DFT results

| compound | symmetry | theory | remark | E$_{f}$ [eV/atom] |
|---|---|---|---|---|
| ZrCo7Si8 | Pmmm | MACE-MPA-0 (machine-learned potential) | doubtful: it relaxed to a cell whose proportions differ from the given one's by over 8% | -0.37 |
| Ruddlesden-Popper Ba2ZrO4 | I4/mmm | MACE-MPA-0 (machine-learned potential) | - | -3.19 |